First-principles data

At the r2SCAN meta-GGA level, monoclinic YCo3O6 (C2/m) shows a calculated band gap of 1.9 eV.
According to r²SCAN+rVV10, trigonal La9In3C2 (P-3m1) has a calculated band gap of 0.0 eV.
At the HSE06 hybrid DFT level, MgNi8Zn11Ge4 (P1) shows a calculated band gap of 0.0 eV.
At the HSE06 hybrid DFT level, orthorhombic AlO(OH) (aluminium oxide hydroxide) (Cmc2_1) shows a calculated band gap of 7.3 eV.
According to DD-r²SCANH with spin-orbit coupling, orthorhombic Mg4TeSe2S (Pmm2) has a calculated band gap of 3.2 eV.
According to GW (G₀W₀@r²SCAN), monoclinic As2Se3 (P21/c) (start: r²SCAN) has a calculated band gap of 2.5 eV. In the lab, it shows an optical gap of 2.0 eV (monoclinic, single crystal, 10 K, direct-transition fit to absorption edge).
At the r²SCANh level, LiZn7V7O24(SO4) (P1) shows a calculated band gap of 3.8 eV.
At the HSE06 hybrid DFT level, VBO4 (I-4) shows a calculated band gap of 4.5 eV.
At the r²SCAN+rVV10 level, trigonal InSnAsO6 (P-31c) shows a calculated band gap of 2.1 eV.
At the r2SCAN meta-GGA level, tetragonal Zr3Te (I-4) shows a calculated band gap of 0.0 eV.
According to r²SCAN+rVV10, monoclinic Lu2Y5Ni2 (C2/c) has a calculated band gap of 0.0 eV.
According to HSE06 hybrid DFT, orthorhombic MgAlSbTe (Pca2_1) has a calculated band gap of 2.5 eV.